First-principles data

According to r²SCAN+rVV10, the added Ni atom (originally bonded to 4 Cl) carrying 2 NH3 on NiCl2(10-14) carrying one additional NiCl2 formula unit (1.44 nm² supercell) has a Bader charge of the Ni atom of 1.14 e, a total Bader charge of the ligands of 0.24 e, an outward displacement of the Ni atom of 0.55 Å, a length of the Ni atom's shortest bond to the surface of 2.32 Å and a number of the Ni atom's remaining bonds to the surface of 3. According to r²SCAN+rVV10, Ni on Mo's site in 3R-MoS2 in R3m has a Bader charge of the Ni atom (defect charge +1) of 0.58 e and a Bader charge of the Ni atom (defect charge 0) of 0.58 e. At the r²SCAN level, interstitial Ni in FeSi-type RuSi in P213 shows a Bader charge of the Ni atom (defect charge 0) of -1.34 e.